First-principles data

Q: What does r2SCAN give for Cu$_{2}$PtY$_{8}$ (C2/m)?
A: The n(Y 4d) per atom summed over filled states is 2.1, the occupied Y 4d band centre relative to E$_{F}$ is -1.42 eV, the n(Pt 5d) per atom summed over filled states is 8.9, the occupied Pt 5d band centre relative to E$_{F}$ is -3.73 eV, the n(Cu 3d) per atom summed over filled states is 9.6 and the occupied Cu 3d band centre relative to E$_{F}$ is -3.25 eV.

Q: What does r2SCAN give for CeMg$_{2}$Ni$_{9}$ (R$\bar{3}$m)?
A: The n(Ce 5d) per atom summed over filled states is 2.9, the occupied Ce 5d band centre relative to E$_{F}$ is -3.10 eV, the n(Ce 4f) per atom summed over filled states is 1.1, the occupied Ce 4f band centre relative to E$_{F}$ is -1.17 eV, the n(Ni 3d) per atom summed over filled states is 8.9 and the occupied Ni 3d band centre relative to E$_{F}$ is -2.00 eV.

Task: estimate the r2SCAN+rVV10 result for As$_{6}$Ba$_{3}$HfTh$_{2}$ (C2/m).
Answer: n(As 4s) per atom summed over filled states 1.6, band center ε_4s − E$_{VBM}$ of occupied As states -9.63 eV, n(As 4p) per atom summed over filled states 4.2 and band center ε_4p − E$_{VBM}$ of occupied As states -1.68 eV

Q: What does r2SCAN+rVV10 give for NbRuTe$_{4}$ (Pmn2$_{1}$)?
A: The n(Ru 4d) per atom summed over filled states is 7.4, the occupied Ru 4d band centre relative to E$_{F}$ is -2.48 eV, the n(Nb 4d) per atom summed over filled states is 4.3, the occupied Nb 4d band centre relative to E$_{F}$ is -2.50 eV, the n(Te 5s) per atom summed over filled states is 1.8 and the occupied Te 5s band centre relative to E$_{F}$ is -11.36 eV.

Q: What does r2SCAN+U give for BaF$_{7}$MgV (P2$_{1}$/c)?
A: The n(Ba 5p) per atom summed over filled states is 6.0, the band center ε_5p − E$_{VBM}$ of occupied Ba states is -11.26 eV, the n(V 3d) per atom summed over filled states is 2.9, the band center ε_3d − E$_{VBM}$ of occupied V states is -2.32 eV, the n(F 2p) per atom summed over filled states is 5.7 and the band center ε_2p − E$_{VBM}$ of occupied F states is -4.57 eV.

Q: What does r2SCAN+rVV10 give for C24H28B2N4Ni (P-1)?
A: The n(N 2p) per atom summed over filled states is 3.5, the band center ε_2p − E$_{VBM}$ of occupied N states is -5.74 eV, the n(H 1s) per atom summed over filled states is 0.7, the band center ε_1s − E$_{VBM}$ of occupied H states is -5.92 eV, the n(Ni 3d) per atom summed over filled states is 8.5 and the band center ε_3d − E$_{VBM}$ of occupied Ni states is -1.15 eV.

Task: estimate the r2SCAN result for LaNi$_{2}$Sc (Amm2).
Answer: n(La 5d) per atom summed over filled states 2.7, occupied La 5d band centre relative to E$_{F}$ -2.18 eV, n(La 4f) per atom summed over filled states 0.2, occupied La 4f band centre relative to E$_{F}$ -1.54 eV, n(Sc 3d) per atom summed over filled states 1.7 and occupied Sc 3d band centre relative to E$_{F}$ -1.75 eV

Task: estimate the r2SCAN+rVV10 result for Rb4CeY3Te8 (R-3m).
Answer: n(Te 5s) per atom summed over filled states 1.7, band center ε_5s − E$_{VBM}$ of occupied Te states -10.63 eV, n(Te 5p) per atom summed over filled states 4.8 and band center ε_5p − E$_{VBM}$ of occupied Te states -2.25 eV

Q: What does r2SCAN+rVV10 give for I$_{6}$LaNa$_{2}$Tl (R3)?
A: The n(I 5p) per atom summed over filled states is 5.4 and the band center ε_5p − E$_{VBM}$ of occupied I states is -1.37 eV.

Q: What does r2SCAN give for AuPSi (R3m)?
A: The n(Au 5d) per atom summed over filled states is 9.7, the band center ε_5d − E$_{VBM}$ of occupied Au states is -2.90 eV, the n(Si 3p) per atom summed over filled states is 2.6, the band center ε_3p − E$_{VBM}$ of occupied Si states is -3.81 eV, the n(P 3p) per atom summed over filled states is 3.7 and the band center ε_3p − E$_{VBM}$ of occupied P states is -3.55 eV.

Q: What does r2SCAN give for AlGaLaPt$_{2}$ (P4/nmm)?
A: The n(La 5d) per atom summed over filled states is 2.0, the occupied La 5d band centre relative to E$_{F}$ is -2.77 eV, the n(La 4f) per atom summed over filled states is 0.2, the occupied La 4f band centre relative to E$_{F}$ is -2.15 eV, the n(Pt 5d) per atom summed over filled states is 9.0 and the occupied Pt 5d band centre relative to E$_{F}$ is -3.69 eV.

Task: estimate the r2SCAN result for FNiSb (Pmn2$_{1}$).
Answer: n(Ni 3d) per atom summed over filled states 8.6, occupied Ni 3d band centre relative to E$_{F}$ -2.30 eV, n(Sb 5s) per atom summed over filled states 1.8, occupied Sb 5s band centre relative to E$_{F}$ -9.51 eV, n(Sb 5p) per atom summed over filled states 3.3 and occupied Sb 5p band centre relative to E$_{F}$ -3.41 eV